Simulation summary

an extra Rh atom in hydrogenated amorphous silicon nitride (SiN:H) with 20% H, charge +1, mean over cells; r²SCAN (remark: the glass is a bond-switching model; a saddle is unconfirmed); strain energy of the glass (at the transition state of migration): 3.27 eV